Formula & Functional & Remark & log10(k$_{obs}$/s⁻¹) under pseudo-first-order conditions, 100 Pa co-reactant, 200 °C & log10(k$_{obs}$/s⁻¹) under pseudo-first-order conditions, 100 Pa co-reactant, 300 °C & log10(k$_{obs}$/s⁻¹) under pseudo-first-order conditions, 100 Pa co-reactant, 400 °C \\
\hline
gas-phase reaction SiEt4 + NH3 → SiEt3(NH2) + C2H6 & transition-state theory on PBE0-D3(BJ) & not checked against measurements; the barrier from the reactants' complex may be much higher & -21.2 & -16.9 & -13.9 \\
gas-phase reaction Ga(NEt2)3 + H2O → Ga(NEt2)2(OH) + HNEt2 & transition-state theory on ωB97M-V//PBE0-D3(BJ) & not checked against measurements; the saddle lies below the separated products; the reactants first form a complex; the barrier from the reactants' complex may be much higher & 4.3 & 3.8 & 3.6 \\
gas-phase reaction P(OMe)3 + H2O → P(OH)(OMe)2 + MeOH & transition-state theory on CCSD(T)//PBE0-D3(BJ) & not checked against measurements; the barrier from the reactants' complex may be much higher & -16.4 & -13.2 & -10.9 \\
gas-phase reaction Sb(OtBu)3 + NH3 → Sb(NH2)(OtBu)2 + tBuOH & transition-state theory on ωB97M-V//PBE0-D3(BJ) & not checked against measurements; the barrier from the reactants' complex may be much higher & -4.5 & -3.3 & -2.5 \\